Simulation summary

We ran HSE06 on CoPt2Ni8 (space group C2/m) (-0.5% biaxial strain in the (010) plane) and found that its magnetic moment is 0.88 μB per atom.